First-principles data

With TM, we obtain for Br3 Fe1 Tl1 in Pnma, no. 62 a density of states N(E) averaged over approximately EF ± 0.4 eV of 0.388 states/eV per atom, a spin polarisation near the Fermi level of -97.06 % and a max. atomic spin moment ms of 3.475 μ_B.
With r2SCAN, we obtain for the Nb_{Al}[0] defect in Al1 Nb2 V3 in R-3m, no. 166 (24-atom cell) a density of states N(E) averaged over approximately EF ± 0.4 eV of 0.999 states/eV per atom.
With r2SCAN+rVV10, we obtain for the As_{Co} defect in Al1 Co2 Si2 in P-3m1, no. 164 (16.7% As) a density of states N(E) averaged over approximately EF ± 0.4 eV of 0.322 states/eV per atom.
Calculations on Ag2 Nb1 Pd9 in P4/mmm, no. 123 with r2SCAN+SOC yield a density of states N(E) averaged over approximately EF ± 0.4 eV of 0.755 states/eV per atom.
Calculations on Mn substituting for Ti (site 1 of 3) in Ti4Ni3 in R-3 (1 in 16) with HSE12 yield a density of states N(E) averaged over approximately EF ± 0.4 eV of 0.540 states/eV per atom.
Calculations on NbIr3 in Pm-3m with HLE17 yield a density of states N(E) averaged over approximately EF ± 0.4 eV of 0.531 states/eV per atom.
Calculations on the Ti_{Pt} defect in L12 CoPt3 (1 in 24) with HSE12s yield a density of states N(E) averaged over approximately EF ± 0.4 eV of 0.487 states/eV per atom, a spin polarisation near the Fermi level of -12.21 % and a max. atomic spin moment ms of 2.675 μ_B.
Calculations on the Te_{i}[0] defect in As3 La8 Pt1 Te4 in R-3m, no. 166 (32-atom cell) with optB88-vdW yield a density of states N(E) averaged over approximately EF ± 0.4 eV of 0.478 states/eV per atom.